* Cl in place of one Mo atom in the top plane of the Mo(111) surface, Cl relaxes off the site: BEEF-vdW on rescaled rev-vdW-DF2 geometries (remark: the same calculation in rev-vdW-DF2 missed its lab check on pure metals; run without spin, though it may be magnetic; metastable, as the impurity lies lower away from the site) substitution energy ΔE_sub (Cl source: HCl gas minus 0.5 H2, Mo sink: solid Mo) -1.09 eV, energy change on moving the impurity to this site from an equivalent site 5.2 Å below the surface -5.39 eV
* Si-terminated tetragonal MoSi2(112) with one Mo atom 5.0 Å below the surface replaced by Zr: rev-vdW-DF2 (remark: this method missed its lab check on pure metals) substitutional energy of Zr at the Mo site (μ_Zr and μ_Mo from the pure solids) 1.05 eV